{"compound": "YMnPb", "space_group": "P63/mmc", "method": "r²SCAN+rVV10", "electronic density of states near the Fermi level (within about 0.2 eV) [states/eV per atom]": 0.877, "spin polarization around the Fermi energy [%]": -54.73, "largest single-site spin moment (m_max) [Bohr magnetons]": 4.172}